DFT results

With r²SCAN+U, we obtain for TbNi(SO4)(OH)3 (P212121) a Curie–Weiss temperature excluding 4f moments of 14 K.

With r²SCAN+U, we obtain for Ba5Nd8Mn4O21 (I4/m) a Curie–Weiss temperature excluding 4f moments of -17 K.

With r²SCAN+U, we obtain for ErCrTeO₆ (P-31c) a Curie–Weiss temperature excluding 4f moments of -32 K.

With r²SCAN, we obtain for Dy₂Tc₂O₇ (Fd-3m) a Curie–Weiss temperature excluding 4f moments of -234 K.

Calculations on LiSm2IrO6 (P21/c) with r²SCAN yield a Curie–Weiss temperature excluding 4f moments of 4.2 K.